Computed values

Task: estimate the harmonic transition-state theory on optB88-vdW//rev-vdW-DF2 result for the Mo(321) surface reaction step N(CH3)2(s) + H2O(s) → HN(CH3)2(s) + OH(s), with (s) denoting an adsorbed surface species (remark: the same calculation in rev-vdW-DF2 missed its lab check on barriers).
Answer: base-10 logarithm of the per-site forward rate constant in s⁻¹ at 200 °C and unit coverages 6.6, base-10 logarithm of the per-site forward rate constant in s⁻¹ at 300 °C and unit coverages 7.5, base-10 logarithm of the per-site forward rate constant in s⁻¹ at 400 °C and unit coverages 8.2 and log10 of the reverse rate constant in s⁻¹ at 300 °C, per site at unit coverages 3.4

Q: What does ωB97M-V//ωB97X-D3(BJ) give for the gas-phase DI channel e⁻ + MoO2Cl2 → 2e⁻ + MoOCl2⁺ + O (remark: not checked against measurements)?
A: The thermodynamic energy threshold E_thr at 0 K is 15.09 eV.

Q: What does r2SCAN ΔSCF on r2SCAN+rVV10 geometries give for an O atom (bonded to C, and to Ir of the surface) of intact adsorbed acetic acid on bare Ir(111) (coverage 0.98 per nm²) (remark: not checked against measurements)?
A: The ΔBE(O 1s) vs. O bonded to C in AcOH(g) (adsorbate-free surface work function Φ added) is -0.48 eV, the initial-state term of ΔE_B(O 1s) relative to O attached to C in AcOH gas, after adding the work function Φ of the adsorbate-free surface is 2.64 eV and the O 1s core-level shift minus its initial-state part, both relative to O bonded to C in gas-phase AcOH and with the adsorbate-free surface work function added is -3.12 eV.

Task: estimate the DFT-LDA result for monoclinic (P21/c) HfO2 with Al on 12.5% of the cation sites and Nb on 12.5% of the cation sites (stress-free, one quasi-random Hf24Al4Nb4O64 cell) (remark: not checked against measurements).
Answer: minimum pseudocubic lattice parameter 4.990 Å, intermediate pseudocubic lattice parameter 5.041 Å and longest edge of the pseudocubic cell 5.210 Å